DFT results

Within LDA, the (110) surface plane of tetragonal PdRb₂H₂ (#139) (film thickness 9.0 Å) is found to have an E_vac − E_VBM of 3.50 eV. InGa3Al8As12 (Cm) was studied in r2SCAN, where its heat of formation equals -0.56 eV atom⁻¹. Within optB88-vdW, tantalum-site ruthenium (site 1 of 3) in 4H(a)-TaSe₂ (1 out of 16) (remark: doubtful: it includes the strain energy of another functional's geometry) is found to have a ΔE_sub of 0.87 eV. orthorhombic Al₃Fe₂Ca (#63) was studied in HSE06, where its DOS near EF (about ±0.4 eV) equals 0.321 states/eV per atom, its degree of spin polarisation around EF equals -3.64 % and its largest single-site spin moment (m_max) equals 2.528 μB. Within PET-MAD-S 1.6+D3(BJ) (machine-learned potential), the (11-20) surface plane of rhombohedral InZnAsSe (#160) (film thickness 4.2 Å) is found to have a specific surface energy of 0.52 J m-2. A neutral Au vacancy in Hf2ZrIrAu2Al3 (Amm2) (36-atom cell) was studied in PBEsol, where its DOS near EF (about ±0.4 eV) equals 0.596 states/eV per atom. Within r2SCAN, aluminum-site cadmium in hexagonal Al₂PtHf₆ (#189) (1 out of 6) is found to have a lattice parameter along the a axis of 7.938 angstrom, a unit-cell edge length c of 3.349 angstrom, a mean dopant-site bond length (CN = 9) of 3.006 angstrom and a volumetric strain based on volume per atom of 0.809 %. A freestanding sheet of monoclinic Mo₂WSSe₅ (#8) (1 monolayer) was studied in rev-vdW-DF2, where its me* equals 0.54 m₀. A neutral hafnium vacancy defect (next to 8 Hf and 4 In) in tetragonal ordered Hf₃In₀.₅Al₀.₅ (#123) (32-atom host supercell) was studied in PBEsol, where its DOS near EF (about ±0.4 eV) equals 0.858 states/eV per atom. tetragonal Ru₃NbGe₂ (#123) was studied in MACE-MPA-0 (machine-learned potential) (remark: without LO-TO splitting), where its ω_max(Γ) equals 226 cm^-1. Within r2SCAN, the (110) surface plane of tetragonal Al₅Ni₄Ti (#123) (film thickness 4.0 Å) is found to have a mean NN distance of 2.448 angstrom, a distance between the top and bottom atomic planes of the slab of 2.309 angstrom and a separation of the closest pair of atoms of 2.402 angstrom. The (010) surface plane of orthorhombic Al₆Co₅Fe (#65) (film thickness 12.0 Å) was studied in r2SCAN, where its specific surface energy equals 2.62 J m-2. hexagonal AlCoCu (#189) was studied in PBEsol, where its magnetic moment per atom equals 0.18 μB per atom. The (100) surface plane of tetragonal SnCs₂Cl₃Br (#107) (film thickness 13.7 Å) was studied in HSE06, where its specific surface energy equals 0.09 J m-2. Within rVV10, a neutral gold vacancy defect (site 1 of 2) in monoclinic AuI (#12) (32-atom host supercell) is found to have a mean outward relaxation of the nearest neighbours around the defect of -0.194 angstrom and a maximum host-atom displacement of 0.302 angstrom. Within LDA, the (010) surface of RbKN4 (C2/m) (6.7 Å film) is found to have an E_vac − EF of 1.68 eV.